Computed values

[hybrid DFT (HSE06)] ordered Cd₀.₈Hg₀.₂Se in No. 160, under 2 GPa: relative volume change = -3.583 %
[DFT (r2SCAN)] ZnS in No. 186, under 2.5 GPa: relative volume change = -2.933 %
[hybrid DFT (HSE06)] SiGe in P3m1, at 1.5 GPa: relative volume change = -1.679 %
[hybrid DFT (HSE06)] MgSe in No. 136, under 1.5 GPa: relative volume change = -3.196 %
[DFT (r2SCAN)] Nb₇Au in No. 123, under 8 GPa: relative volume change = -3.975 %
[DFT (r2SCAN)] ordered Sc₀.₇₅Ga₀.₂₅N in No. 139, under 10 GPa: relative volume change = -4.235 %
[DFT (r2SCAN)] TaPO₅ in No. 129, under 5 GPa: relative volume change = -3.048 %
[DFT (r2SCAN)] ScAlN2 in R3m, at 16 GPa: relative volume change = -7.776 %
[DFT (r2SCAN)] ordered In₀.₄Al₀.₆P₀.₂As₀.₈ in No. 119, under 8 GPa: relative volume change = -8.832 %
[HSE06+D3] SiF₄ in No. 217, under 4 GPa (remark: doubtful: two programs disagree under rVV10): relative volume change = -20.53 %
[DFT (r2SCAN)] SrBi₂O₆ in No. 162, under 3 GPa: relative volume change = -3.697 %
[r2SCAN+D3(BJ)] TiF in R-3m, at 6 GPa: relative volume change = -6.617 %
[hybrid DFT (HSE06)] BaSrS2O8 in R-3, at 5 GPa: relative volume change = -8.668 %
[DFT (r2SCAN)] Te in No. 152, under 1.5 GPa: relative volume change = -7.702 %
[DFT-PBEsol] Sr₂CdO₃ in No. 139, under 16 GPa: relative volume change = -11.31 %
[DFT (r2SCAN)] Sc₂S₃ in No. 148, under 0.5 GPa: relative volume change = -0.739 %
[hybrid DFT (HSE06)] RbTl2NbSe4 in I-42m, at 2 GPa: relative volume change = -9.146 %
[DFT (r2SCAN)] In₂Ga₂N₃Sb in No. 160, under 8 GPa: relative volume change = -6.495 %
[DFT (r2SCAN)] W₃Fe₅ in No. 123, under 1.5 GPa: relative volume change = -0.622 %
[DFT (r2SCAN)] AlB₂N₃ in No. 119, under 4.5 GPa: relative volume change = -1.407 %
[DFT (r2SCAN)] La₄Sc in No. 166, under 1.5 GPa: relative volume change = -5.205 %
[hybrid DFT (HSE06)] MgTlO₆I in No. 149, under 16 GPa: relative volume change = -9.033 %
[DFT (r2SCAN)] ordered Mg₀.₅Zn₀.₅O in No. 164, under 5 GPa: relative volume change = -2.608 %
[HSE06+D3] COS in R3m, at 1.5 GPa: relative volume change = -16.39 %
[r2SCAN+D3(BJ)] Te₂Se in No. 186, under 1.5 GPa: relative volume change = -4.540 %
[r2SCAN+D3(BJ)] 1T-HfS2 in P-3m1, at 2 GPa: relative volume change = -4.933 %
[DFT (r2SCAN)] In₄NP₂As in No. 160, under 4 GPa: relative volume change = -4.869 %
[r2SCAN+D3(BJ)] TiPt₂S₂Se₄ in No. 156, under 1 GPa: relative volume change = -3.138 %
[DFT (r2SCAN)] PtRhB2 in I-4m2, at 4.5 GPa: relative volume change = -2.359 %
[DFT (r2SCAN)] ordered In₀.₅GaAl₀.₅O₃ in No. 148, under 5 GPa: relative volume change = -2.529 %
[DFT-PBEsol] Nb2Ni3Co in R-3m, at 7.5 GPa: relative volume change = -2.874 %
[DFT (r2SCAN)] Mg3Zn2O5 in I4/mmm, at 6 GPa: relative volume change = -3.063 %